| formula | space group | method | result |
|---|---|---|---|
| tetragonal Gd3PuB24 | No. 123 | r2SCAN | number of 5d electrons per gadolinium atom in filled states 1.6; occupied Gd 5d band center relative to the Fermi level -4.82 eV; number of 4f electrons per gadolinium atom in filled states 7.1; occupied Gd 4f band center relative to the Fermi level -6.35 eV; number of 6d electrons per plutonium atom in filled states 1.6; occupied Pu 6d band center relative to the Fermi level -5.74 eV |
| AgMo6Br13 | P-1 | r2SCAN+U+rVV10 | number of 4d electrons per silver atom in filled states 9.9; mean energy of the filled silver 4d states measured from the valence band edge -2.08 eV; number of 4d electrons per molybdenum atom in filled states 5.0; mean energy of the filled molybdenum 4d states measured from the valence band edge -2.53 eV; number of 4p electrons per bromine atom in filled states 5.3; mean energy of the filled bromine 4p states measured from the valence band edge -3.06 eV |
| BaAuScTe3 | C2/m | r2SCAN+rVV10 | DOS at EF with SOC 0.008 per eV per atom |
| monoclinic Mg2V3O8 | No. 12 | r2SCAN+U shifted to the HSE06 gap | refractive index n at 4° from [100] (λ = 589 nm) 2.10; index of refraction for b-polarized light (589 nm) 2.28; n (λ = 589 nm, E nearly ⊥ ab) 2.54 |